DFT results

We ran r2SCAN+D4 on wurtzite InP (P6_3mc) (+2% uniaxial strain along [0001]) (remark: doubtful) and found that its static dielectric constant κ is 12.3. Experiment gives unstrained InP (F-43m) a static permittivity of 12.35 (300 K).
When AuIn (P4/mmm) is calculated with PBEsol+D3(BJ), the DOS near EF (about ±0.2 eV) is 0.276 states/eV per atom and the Fermi velocity averaged over the Fermi surface is 13.03 10⁵ m/s.
When MoAg (Cmmm) (+2.25% shear strain between [010] and [100]) is calculated with r2SCAN meta-GGA, the DOS near EF (about ±0.2 eV) is 0.648 states/eV per atom, the Fermi velocity averaged over the Fermi surface is 5.773 10⁵ m/s, the E(ε) − E(0) is 3.239 meV per atom and the shear component of the stress tensor is 2.864 GPa.
We ran DFT (PBE) on Ba2Ni2OS2F2 (I4/mmm) (remark: doubtful: it includes the strain energy of another functional's geometry) and found that its ΔEf is -1.84 eV/atom.